DFT results

## clean (001) face of TiSi₂ in the C54 structure, surface Ti atom (bonded to 8 Si, and to Cl of the adsorbate; level with the adsorbate-free surface's top heavy atom) beside intact adsorbed HCl, surface coverage 0.64 nm⁻²
RPBE ΔSCF on r2SCAN+rVV10 geometries results
remark: its lab check passed, but had no case like this; the thin slab distorts; the surface is metastable, as it has a lower form; its calibration, in a metal, may not carry over; at best metastable, as a reacted form is lower
core-level Ti 2p3/2 binding energy (from the Fermi level, calibrated to one measured line): 453.88 eV

## clean TiN(100), surface Ti atom (bonded to 5 N, and to O of the adsorbate; 0.1 Å below the adsorbate-free surface's top heavy atom) beside intact adsorbed BuOH, surface coverage 0.86 nm⁻²
PBEsol ΔSCF on r2SCAN+rVV10 geometries results
remark: its lab check passed, but had no case like this; its calibration, in a metal, may not carry over
core-level Ti 2p3/2 binding energy (from the Fermi level, calibrated to one measured line): 454.88 eV